First-principles data

Ga2 Mg1 N4 Pb1 (I-42m) was studied in r2SCAN meta-GGA, where its shear modulus equals 75 GPa and its Young's modulus equals 193 GPa.